Calculated properties

1. triclinic C6H5ClN2O2 in P-1: r²SCAN with spin–orbit coupling bandgap (r2SCAN, SOC included) 2.06 eV